Calculated properties

Task: estimate the r2SCAN+rVV10 result for Br3GdI3Na3 (Cm, no. 8).
Answer: bulk modulus K 14 GPa

Q: What does r²SCAN give for the (2 0 -1) surface of Cu2HgSe2SiTe2 (C2, no. 5)?
A: The surface energy γ is 0.35 J/m2.